Relaxed structures from a DFT study of Te on As's site at the As core of the Lomer edge dislocation in GaAs (F-43m)

They can include metastable forms and reference structures, such as a clean host or a free molecule. Learned potentials proposed many of the starting structures, and made any amorphous part.

The defect in the dipole's cell (As279Ga280Te, charge -1), relaxed in r2SCAN:
560
Lattice="19.9079 -20.1493 -2.0116 19.9108 20.1493 1.9971 0 0 16.0337" pbc="T T T"
Ga 19.954 -17.999 -0.008
As 22.048 -16.565 -0.01
As 18.095 -16.486 -0.004
Ga 24.428 -12.295 -0.01
Ga 20.446 -12.243 -0.007
Ga 16.545 -12.143 -0.007
Ga 12.63 -11.982 -0.005
As 26.506 -10.902 -0.012
As 18.532 -10.754 -0.007
As 22.458 -10.81 -0.008
As 10.615 -10.675 -0.004
As 14.638 -10.68 -0.006
Ga 8.634 -6.677 -0.003
Ga 12.598 -6.676 -0.005
Ga 16.497 -6.565 -0.006
Ga 20.363 -6.477 -0.008
Ga 24.359 -6.475 -0.01
Ga 28.303 -6.523 -0.011
Ga 32.745 -6.522 -0.012
As 10.616 -5.364 -0.004
As 6.73 -5.225 -0.003
As 14.503 -5.226 -0.005
As 18.352 -5.037 -0.007
As 22.308 -5.026 -0.009
As 26.325 -4.97 -0.009
As 34.726 -4.971 -0.015
Te 30.525 -4.86 -0.013
Ga 9.4 -1.241 -0.004
Ga 11.834 -1.242 -0.004
Ga 5.558 -0.822 -0.002
Ga 15.675 -0.822 -0.006
Ga 1.549 -0.737 0
Ga 19.685 -0.737 -0.007
Ga 23.722 -0.689 -0.006
Ga 37.332 -0.688 -0.016
Ga 27.747 -0.592 -0.01
Ga 33.302 -0.591 -0.012
As 19.559 -19.401 1.995
Ga 18.306 -15.08 2.001
Ga 22.258 -15.144 1.995
As 20.34 -13.661 1.999
As 24.345 -13.744 1.995
As 16.477 -13.519 1.998
Ga 18.53 -9.361 1.998
Ga 22.456 -9.366 1.997
Ga 26.483 -9.428 2.003
Ga 10.616 -9.333 2
Ga 14.627 -9.334 1.998
As 8.607 -8.017 2.001
As 12.624 -8.018 1.999
As 16.578 -7.934 1.998
As 20.47 -7.9 1.997
As 24.464 -7.933 1.997
As 28.492 -7.921 2.024
Ga 10.616 -4.032 2
Ga 6.846 -3.864 2.001
Ga 14.387 -3.865 1.999
Ga 18.159 -3.624 1.998
Ga 22.125 -3.593 1.997
Ga 26.213 -3.512 2.01
Ga 34.838 -3.512 2.003
As 8.793 -2.514 2
As 12.44 -2.516 2.001
As 5.124 -2.214 2.002
As 16.109 -2.214 1.998
As 20.044 -2.144 1.996
As 24.049 -2.114 1.997
As 37.003 -2.113 1.987
As 28.171 -1.971 2.001
As 32.879 -1.972 1.999
Ga 8.186 1.907 2.001
Ga 13.048 1.906 1.999
Ga 4.059 2.099 2.004
Ga 17.176 2.099 1.998
Ga 21.188 2.15 1.999
Ga 25.095 2.234 1.999
Ga 35.956 2.23 1.994
Ga 28.789 2.677 1.994
Ga 32.258 2.674 1.989
As 10.617 3.1 2
As 6.245 3.465 2.002
As 14.989 3.465 1.999
As 19.094 3.583 2
As 23.045 3.665 2
As 26.766 3.934 1.997
As 34.282 3.93 1.992
As 30.523 4.274 1.994
Ga 8.595 7.702 2.001
Ga 12.64 7.703 2
Ga 16.715 7.854 2
Ga 20.695 7.908 1.997
Ga 24.596 8.009 1.997
Ga 28.511 8.169 1.994
As 10.617 9.22 2
As 14.637 9.247 2
As 18.683 9.341 1.998
As 22.609 9.397 1.997
As 26.503 9.471 1.995
Ga 24.647 13.586 1.995
Ga 16.785 13.676 1.999
Ga 20.78 13.673 1.997
As 18.835 15.124 1.998
As 22.791 15.113 1.996
Ga 30.526 -3.183 2.181
Ga 19.95 -18.001 4
As 22.045 -16.567 3.998
As 18.087 -16.494 4.003
Ga 24.427 -12.296 4.002
Ga 20.447 -12.242 4.003
Ga 16.545 -12.142 4.002
Ga 12.63 -11.98 4.004
As 26.504 -10.906 4.007
As 18.532 -10.754 4.002
As 22.459 -10.809 4.002
As 10.615 -10.674 4.005
As 14.638 -10.679 4.003
Ga 8.633 -6.676 4.006
Ga 12.599 -6.676 4.003
Ga 16.5 -6.565 4.002
Ga 20.371 -6.475 4.001
Ga 24.383 -6.47 4.001
Ga 28.474 -6.387 4.012
Ga 32.578 -6.389 4.011
As 10.616 -5.364 4.005
As 6.728 -5.225 4.005
As 14.504 -5.226 4.003
As 18.357 -5.038 4.002
As 22.321 -5.027 4
As 26.36 -4.979 4.005
As 34.691 -4.979 3.998
As 30.526 -4.881 4.026
Ga 9.4 -1.241 4.005
Ga 11.834 -1.241 4.005
Ga 5.555 -0.823 4.006
Ga 15.678 -0.823 4.003
Ga 1.544 -0.739 4.008
Ga 19.69 -0.739 4.002
Ga 23.726 -0.694 4.004
Ga 37.327 -0.693 3.994
Ga 27.769 -0.599 4.013
Ga 33.28 -0.598 4.011
As 7.752 0.526 4.005
As 13.481 0.526 4.003
As 3.682 0.696 4.008
As 17.551 0.696 4.001
As 21.583 0.748 4.002
As 25.594 0.849 4.003
As 35.457 0.847 3.998
As 29.277 1.342 4.002
As 31.77 1.339 3.997
Ga 10.618 4.624 4.005
Ga 6.403 4.905 4.007
Ga 14.832 4.905 4.004
Ga 18.885 5.005 4.004
Ga 22.834 5.071 4.004
Ga 26.678 5.306 4.001
Ga 34.372 5.303 3.996
Ga 30.525 5.574 3.998
As 8.583 6.204 4.006
As 12.652 6.204 4.006
As 16.797 6.404 4.005
As 20.801 6.49 4.003
As 24.663 6.634 4.001
As 28.516 6.837 3.999
As 32.535 6.835 3.997
Ga 10.619 10.721 3.999
Ga 14.66 10.721 4.016
Ga 18.686 10.784 4.003
Ga 22.612 10.79 4.001
Ga 26.515 10.816 3.999
As 12.652 12.228 4.033
As 16.678 12.217 4.005
As 20.672 12.25 4.002
As 24.564 12.217 3.999
Ga 22.984 16.526 4.001
Ga 19.018 16.557 4.004
As 21.1 18.006 4
As 19.555 -19.402 6.003
Ga 18.304 -15.083 6.005
Ga 22.256 -15.146 6.003
As 20.337 -13.663 6.005
As 24.343 -13.748 6.004
As 16.476 -13.519 6.006
Ga 18.532 -9.36 6.006
Ga 22.461 -9.363 6.005
Ga 26.5 -9.407 6.006
Ga 10.616 -9.332 6.009
Ga 14.627 -9.333 6.007
As 8.607 -8.017 6.01
As 12.624 -8.017 6.008
As 16.579 -7.933 6.007
As 20.473 -7.9 6.005
As 24.47 -7.93 6.005
As 28.505 -7.892 6.007
Ga 10.616 -4.032 6.009
Ga 6.845 -3.864 6.01
Ga 14.388 -3.865 6.008
Ga 18.163 -3.624 6.006
Ga 22.134 -3.594 6.004
Ga 26.229 -3.513 6.008
Ga 34.824 -3.513 6.001
Ga 30.526 -3.363 6.013
As 8.792 -2.514 6.008
As 12.441 -2.516 6.009
As 5.121 -2.215 6.011
As 16.111 -2.215 6.006
As 20.05 -2.146 6.005
As 24.06 -2.116 6.006
As 36.992 -2.115 5.997
As 28.216 -2.008 6.002
As 32.835 -2.008 6
Ga 8.184 1.906 6.01
Ga 13.05 1.906 6.008
Ga 4.055 2.098 6.012
Ga 17.179 2.098 6.006
Ga 21.192 2.148 6.007
Ga 25.106 2.223 6.009
Ga 35.944 2.22 6.004
Ga 28.789 2.679 6.005
Ga 32.257 2.677 6.001
As 10.617 3.099 6.009
As 6.242 3.463 6.01
As 14.991 3.463 6.008
As 19.097 3.582 6.008
As 23.053 3.657 6.006
As 26.766 3.935 6.005
As 34.282 3.931 6
As 30.523 4.276 6.004
Ga 8.6 7.707 6.01
Ga 12.634 7.707 6.01
Ga 16.716 7.853 6.012
Ga 20.694 7.909 6.007
Ga 24.596 8.009 6.006
Ga 28.511 8.171 6.003
As 10.617 9.232 6.013
As 14.639 9.243 6.018
As 18.683 9.341 6.008
As 22.609 9.397 6.006
As 26.503 9.472 6.004
Ga 24.644 13.586 6.004
Ga 16.761 13.681 6.009
Ga 20.772 13.675 6.006
As 18.822 15.123 6.006
As 22.786 15.112 6.004
Ga 19.95 -18.001 8.007
As 22.044 -16.568 8.006
As 18.088 -16.493 8.008
Ga 24.43 -12.293 8.005
Ga 20.448 -12.242 8.008
Ga 16.545 -12.142 8.01
Ga 12.63 -11.98 8.013
As 26.507 -10.902 8.004
As 18.533 -10.754 8.009
As 22.46 -10.809 8.008
As 10.615 -10.674 8.013
As 14.638 -10.679 8.011
Ga 8.633 -6.676 8.014
Ga 12.599 -6.676 8.012
Ga 16.5 -6.564 8.011
Ga 20.373 -6.475 8.009
Ga 24.387 -6.467 8.008
Ga 28.479 -6.386 8.006
Ga 32.574 -6.386 8.005
As 10.616 -5.364 8.013
As 6.727 -5.225 8.014
As 14.505 -5.226 8.012
As 18.358 -5.038 8.01
As 22.323 -5.027 8.008
As 26.364 -4.977 8.009
As 34.687 -4.976 8.003
As 30.526 -4.865 8.006
Ga 9.4 -1.241 8.013
Ga 11.834 -1.241 8.013
Ga 5.553 -0.823 8.015
Ga 15.679 -0.823 8.011
Ga 1.54 -0.74 8.016
Ga 19.693 -0.74 8.01
Ga 23.732 -0.694 8.011
Ga 37.321 -0.694 8.001
Ga 27.798 -0.62 8.008
Ga 33.252 -0.618 8.006
As 7.751 0.526 8.014
As 13.482 0.526 8.012
As 3.679 0.695 8.016
As 17.554 0.695 8.01
As 21.587 0.747 8.011
As 25.61 0.838 8.009
As 35.442 0.836 8.004
As 29.278 1.34 8.009
As 31.768 1.338 8.004
Ga 10.617 4.624 8.013
Ga 6.403 4.906 8.014
Ga 14.831 4.905 8.011
Ga 18.886 5.004 8.012
Ga 22.837 5.069 8.009
Ga 26.679 5.306 8.009
Ga 34.371 5.304 8.004
Ga 30.525 5.576 8.007
As 8.584 6.204 8.014
As 12.65 6.204 8.013
As 16.798 6.401 8.014
As 20.803 6.488 8.01
As 24.663 6.633 8.009
As 28.515 6.838 8.007
As 32.535 6.836 8.005
Ga 10.618 10.742 8.016
Ga 14.644 10.741 8.018
Ga 18.681 10.787 8.011
Ga 22.61 10.791 8.01
Ga 26.514 10.817 8.008
As 16.672 12.22 8.012
As 24.563 12.218 8.008
As 12.638 12.256 8.019
As 20.669 12.251 8.01
Ga 22.98 16.525 8.009
Ga 19.01 16.556 8.011
As 21.094 18.004 8.009
As 19.56 -19.4 10.012
Ga 18.306 -15.08 10.011
Ga 22.257 -15.145 10.01
As 20.339 -13.661 10.012
As 24.344 -13.747 10.008
As 16.477 -13.519 10.013
Ga 18.532 -9.36 10.013
Ga 22.46 -9.364 10.011
Ga 26.5 -9.409 10.004
Ga 10.616 -9.333 10.018
Ga 14.627 -9.334 10.015
As 8.607 -8.017 10.018
As 12.624 -8.018 10.016
As 16.579 -7.934 10.015
As 20.473 -7.9 10.013
As 24.47 -7.931 10.01
As 28.504 -7.895 10.003
Ga 10.616 -4.032 10.017
Ga 6.845 -3.864 10.018
Ga 14.389 -3.865 10.016
Ga 18.163 -3.624 10.014
Ga 22.134 -3.594 10.012
Ga 26.229 -3.514 10.011
Ga 34.824 -3.513 10.005
Ga 30.527 -3.365 10.002
As 8.793 -2.514 10.017
As 12.441 -2.516 10.017
As 5.122 -2.215 10.019
As 16.111 -2.215 10.015
As 20.05 -2.146 10.014
As 24.06 -2.116 10.015
As 36.992 -2.115 10.006
As 28.216 -2.008 10.013
As 32.836 -2.008 10.012
Ga 8.185 1.906 10.018
Ga 13.049 1.906 10.015
Ga 4.056 2.098 10.019
Ga 17.178 2.098 10.013
Ga 21.192 2.148 10.014
Ga 25.105 2.224 10.007
Ga 35.946 2.221 10.003
Ga 28.79 2.678 10.014
Ga 32.257 2.677 10.008
As 10.617 3.099 10.017
As 6.243 3.464 10.018
As 14.99 3.463 10.015
As 19.097 3.581 10.016
As 23.052 3.658 10.011
As 26.766 3.934 10.012
As 34.282 3.931 10.007
As 30.523 4.276 10.009
Ga 8.601 7.71 10.017
Ga 12.634 7.71 10.016
Ga 16.713 7.856 10.016
Ga 20.693 7.91 10.013
Ga 24.595 8.01 10.013
Ga 28.51 8.171 10.012
As 10.617 9.232 10.016
As 14.636 9.247 10.016
As 18.681 9.341 10.014
As 22.608 9.398 10.013
As 26.503 9.472 10.012
Ga 24.643 13.587 10.012
Ga 16.757 13.683 10.016
Ga 20.77 13.675 10.014
As 18.82 15.123 10.015
As 22.785 15.112 10.013
Ga 19.954 -17.999 12.016
As 22.049 -16.566 12.014
As 18.095 -16.487 12.015
Ga 24.426 -12.296 12.011
Ga 20.447 -12.243 12.016
Ga 16.545 -12.143 12.018
Ga 12.63 -11.982 12.021
As 26.504 -10.906 12.004
As 18.532 -10.754 12.017
As 22.458 -10.81 12.015
As 10.615 -10.675 12.021
As 14.638 -10.68 12.019
Ga 8.633 -6.676 12.022
Ga 12.599 -6.676 12.02
Ga 16.5 -6.565 12.019
Ga 20.371 -6.475 12.017
Ga 24.383 -6.47 12.013
Ga 28.475 -6.389 11.997
Ga 32.578 -6.39 11.996
As 10.616 -5.364 12.021
As 6.728 -5.225 12.022
As 14.504 -5.226 12.02
As 18.356 -5.038 12.018
As 22.321 -5.027 12.016
As 26.36 -4.98 12.013
As 34.691 -4.978 12.007
As 30.526 -4.887 11.985
Ga 9.4 -1.24 12.021
Ga 11.834 -1.242 12.021
Ga 5.556 -0.823 12.023
Ga 15.677 -0.823 12.019
Ga 1.545 -0.739 12.024
Ga 19.689 -0.739 12.017
Ga 23.725 -0.693 12.017
Ga 37.329 -0.693 12.008
Ga 27.765 -0.599 12.002
Ga 33.286 -0.597 12
As 7.753 0.527 12.022
As 13.48 0.527 12.02
As 3.683 0.696 12.024
As 17.55 0.696 12.018
As 21.582 0.748 12.019
As 35.46 0.849 12.008
As 25.592 0.85 12.013
As 29.277 1.339 12.016
As 31.77 1.338 12.011
Ga 10.617 4.625 12.021
Ga 6.404 4.906 12.022
Ga 14.83 4.906 12.019
Ga 18.885 5.004 12.019
Ga 22.834 5.071 12.014
Ga 26.678 5.306 12.016
Ga 34.372 5.303 12.011
Ga 30.525 5.574 12.015
As 8.584 6.204 12.02
As 12.65 6.205 12.019
As 16.798 6.402 12.019
As 20.801 6.49 12.016
As 24.663 6.633 12.017
As 28.516 6.837 12.015
As 32.535 6.835 12.013
Ga 10.618 10.741 12.017
Ga 14.644 10.74 12.015
Ga 18.682 10.786 12.017
Ga 22.61 10.791 12.017
Ga 26.514 10.817 12.016
As 16.673 12.219 12.018
As 24.563 12.218 12.016
As 12.639 12.254 12.013
As 20.669 12.25 12.018
Ga 22.981 16.526 12.017
Ga 19.01 16.556 12.019
As 21.094 18.004 12.018
Ga 30.527 -3.175 13.823
As 19.565 -19.399 14.02
Ga 18.306 -15.08 14.022
Ga 22.259 -15.144 14.019
As 20.34 -13.661 14.022
As 24.345 -13.744 14.018
As 16.477 -13.519 14.022
Ga 18.53 -9.361 14.022
Ga 22.456 -9.367 14.02
Ga 26.483 -9.428 14.007
Ga 10.616 -9.333 14.025
Ga 14.627 -9.335 14.023
As 8.607 -8.018 14.026
As 12.624 -8.018 14.024
As 16.578 -7.934 14.023
As 20.47 -7.901 14.021
As 24.464 -7.933 14.018
As 28.492 -7.92 13.988
Ga 10.616 -4.032 14.025
Ga 6.847 -3.864 14.026
Ga 14.387 -3.865 14.024
Ga 18.158 -3.624 14.022
Ga 22.123 -3.592 14.019
Ga 26.209 -3.511 14.007
Ga 34.843 -3.51 14.001
As 8.793 -2.514 14.025
As 12.44 -2.516 14.026
As 5.125 -2.214 14.027
As 16.108 -2.214 14.023
As 20.042 -2.143 14.022
As 24.045 -2.114 14.024
As 37.007 -2.113 14.015
As 28.164 -1.969 14.013
As 32.888 -1.969 14.011
Ga 8.186 1.907 14.026
Ga 13.048 1.906 14.024
Ga 4.059 2.099 14.028
Ga 17.176 2.099 14.022
Ga 21.188 2.15 14.023
Ga 25.095 2.233 14.018
Ga 35.955 2.23 14.014
Ga 28.789 2.676 14.023
Ga 32.257 2.674 14.018
As 10.617 3.1 14.025
As 6.245 3.465 14.026
As 14.989 3.464 14.023
As 19.094 3.583 14.024
As 23.045 3.665 14.018
As 26.767 3.934 14.02
As 34.282 3.93 14.015
As 30.523 4.274 14.018
Ga 8.6 7.707 14.024
Ga 12.635 7.707 14.023
Ga 16.716 7.853 14.021
Ga 20.695 7.908 14.021
Ga 24.596 8.009 14.021
Ga 28.511 8.169 14.02
As 10.617 9.231 14.021
As 14.639 9.243 14.016
As 18.683 9.34 14.021
As 22.609 9.397 14.021
As 26.503 9.471 14.02
Ga 24.644 13.586 14.02
Ga 16.76 13.681 14.021
Ga 20.772 13.675 14.022
As 18.822 15.123 14.023
As 22.786 15.113 14.021
As 7.754 0.527 16.031
As 13.479 0.527 16.029
As 3.686 0.697 16.033
As 17.548 0.697 16.026
As 21.578 0.749 16.028
As 25.579 0.865 16.026
As 35.473 0.862 16.021
As 29.276 1.337 16.025
As 31.769 1.334 16.021
Ga 10.617 4.624 16.029
Ga 6.403 4.905 16.03
Ga 14.831 4.905 16.028
Ga 18.884 5.005 16.028
Ga 22.835 5.071 16.026
Ga 26.677 5.305 16.025
Ga 34.373 5.302 16.02
Ga 30.525 5.572 16.023
As 8.583 6.204 16.028
As 12.651 6.204 16.028
As 16.797 6.404 16.028
As 20.801 6.49 16.026
As 24.663 6.633 16.026
As 28.516 6.836 16.024
As 32.535 6.834 16.022
Ga 10.618 10.72 16.034
Ga 14.66 10.721 16.019
Ga 18.686 10.784 16.026
Ga 22.612 10.79 16.026
Ga 26.515 10.816 16.024
As 12.651 12.228 15.999
As 16.678 12.217 16.026
As 20.671 12.25 16.026
As 24.564 12.217 16.024
Ga 22.985 16.526 16.025
Ga 19.021 16.558 16.026
As 21.102 18.007 16.027
